Calculated properties

CH3OH on Rh(211) with 1.7 preadsorbed MeCp ligands per nm², supercell area of 1.78 nm² | RPBE//rev-vdW-DF2 (remark: the same calculation in rev-vdW-DF2 missed its lab check on clean surfaces; the layer has a lower arrangement that the search missed; the clean surface's cell may differ in width) | change in adsorption energy from the clean surface (positive if weaker): 0.09 eV
CH3 adsorbed on Ru(0001) precovered with hexafluoroacetylacetonate at 1.3 per nm², 1.59 nm² cell, hfac: hexafluoroacetylacetonate | optB88-vdW//rev-vdW-DF2 (remark: the same calculation in rev-vdW-DF2 missed its lab check on clean surfaces; the clean surface's cell may differ in width) | change in adsorption energy from the clean surface (positive if weaker): -0.12 eV
SiH3SiH2* on F-precovered Mo(321), 10.8 F nm⁻², supercell area of 1.11 nm² | r2SCAN+rVV10//rev-vdW-DF2 (remark: the same calculation in rev-vdW-DF2 missed its lab check on clean surfaces; an adsorbed state may be short-lived; an adsorbate has partly split) | change in adsorption energy from the clean surface (positive if weaker): 2.78 eV